La on Si's site with added H near the interface of nitrided SiO2 on the polar faces of 4H-SiC (interface 1, nitrided SiO2 against the Si face ((0001)) of 4H-SiC, 2.9 Å into the 4H-SiC) was studied in DFT (r2SCAN) (remark: one site in one model; one charge is only metastable; a broken-symmetry spin state; not checked against measurements), where its (+2/+1) charge transition level above the VBM of 4H-SiC equals -0.28 eV.